Compound & Symmetry & Case & Theory & Remark & Surface energy [J/m²] \\
\hline
SbTe5 & P2/m & (10-1) surface & r2SCAN+rVV10 & perhaps lowered by a distortion & 0.43 \\
triclinic Ga2OF4 (101) & P-1 & - & DFT (r2SCAN) & - & 0.77 \\
tetragonal ordered BeIn0.5Ga1.5SnAs4 (110) & P-4 & - & DFT (r2SCAN) & - & 0.75 \\
tetragonal Mg4VO5 (001) & I4/m & - & r2SCAN+U & - & 1.15 \\
hexagonal Zr3B2N2 (10-12) & P-6m2 & - & DFT (r2SCAN) & - & 2.36 \\
orthorhombic CuMgHg2GaTe5 (051) & C2221 & - & r2SCAN+rVV10 & - & 0.40 \\
orthorhombic In3S4 (310) & Cmmm & - & DFT (r2SCAN) & - & 0.25 \\
tetragonal NiZnAl4 (001) & P4/mmm & spin-restricted & DFT (r2SCAN) & - & 1.03 \\
triclinic RuN3F2 (001) & P-1 & - & r2SCAN+rVV10 & - & 0.10 \\
tetragonal Ba2Pd (101) & I41/amd & - & DFT-PBEsol & - & 0.41 \\
orthorhombic ScHf2TiN4 (010) & Cmmm & - & DFT-PBEsol & - & 1.61 \\
orthorhombic GaSi4As (112) & P212121 & - & DFT (r2SCAN) & may be polar & 1.12 \\
tetragonal BaLa2Se4 (110) & I-42d & - & DFT (r2SCAN) & - & 0.63 \\
orthorhombic V2Ir2Ge9 (071) & Imm2 & - & DFT (r2SCAN) & may be polar & 1.40 \\
cubic MgRh2Se4 (100) & Fd-3m & - & r2SCAN+rVV10 & - & 0.93 \\
rhombohedral ScV2MoC3H (01-18) & R3m & - & DFT (r2SCAN) & - & 1.76 \\